formula & symmetry & system & functional & result \\
\hline
Pd8SiS & P-4 & - & DFT (r2SCAN) & ω_p,mid/ω_p,max (principal values) 1; solar absorptance α_s (flat surface) 39 %; visible light transmission (VLT) at 10 nm film thickness 29 %; Q_LSP (−ε′/ε″) at 633 nm 0.36; reflectivity R(λ = 633 nm) 60 %; reflectance difference between polarizations at 633 nm 2 points \\
BeSiS3 & C2221 & - & r2SCAN+rVV10 & heat of formation -0.91 eV atom⁻¹ \\
Fe5CoB2 & Pmmn & (001) face & DFT (r2SCAN) & E_surf 2.48 J m⁻² \\
NaScSe2 & R-3m & temperature: 300, grain: 20 & Boltzmann equation in PET-MAD, on a structure that the potential relaxed and DFT didn't & Tr(κ_L)/3 at 300 K (BTE, ML interatomic potential) 5.11 W/(m·K); highest principal lattice thermal conductivity at 300 K from the Peierls–Boltzmann equation with a machine-learned force field 6.49 W/(m·K); lattice thermal conductivity along the least conductive direction at 300 K (BTE, machine-learned potential) 2.35 W/(m·K); highest-to-lowest directional ratio of lattice thermal conductivity κ_l at 300 K obtained by solving the BTE with a machine learning potential (MLP) 2.76; average lattice thermal conductivity without isotope scattering at 300 K from the Boltzmann transport equation with a machine-learned interatomic potential 5.23 W/(m·K); mean relative phonon linewidth at 300 K (BTE, machine-learning potential) 1.80 % \\
Sr7LaO8 & Fm-3m & - & r2SCAN+rVV10 & net magnetization 0.00 μB per atom \\
MgTiTaN3 & C2/m & - & DFT (r2SCAN) & computed energy band gap 0.00 eV \\
Gd2Y2O4TeF2 & R-3m & - & DFT (r2SCAN) & heat of formation -3.69 eV atom⁻¹ \\
MgSc(CN2)N & P2_1/m & - & DFT (r2SCAN) & computed min. direct gap 2.73 eV \\
ScTi(BO3)2 & P-1 & (121) face & DFT (r2SCAN) & E_surf 0.94 J m⁻² \\
Na5(IO3)4F·2H2O & I4 & - & r2SCAN+rVV10 & net magnetization 0.00 μB per atom \\
Mg2TaON2 & P63/mmc & - & DFT (r2SCAN) & modulus of rigidity 158 GPa; modulus of elasticity 381 GPa \\
TbAu3In2 & P63/mmc & - & DFT (r2SCAN) & bulk modulus B_0 98 GPa \\
Sr5Sm2Rh & R-3m & - & DFT (r2SCAN) & density 3.81 g/cm3; density of states at the Fermi level 0.84 per eV per atom \\
ScSbTe3 & R3m & - & vdW-DF-cx & density 6.04 g/cm3; energy relative to competing phases 15 meV atom⁻¹ \\
ordered Hf0.5Ti2.5N2 & C2/m & - & DFT (r2SCAN) & net magnetization 0.00 μB per atom \\
Y2Ir3Si & R-3m & - & r2SCAN+rVV10 & modulus of rigidity 79 GPa; modulus of elasticity 209 GPa \\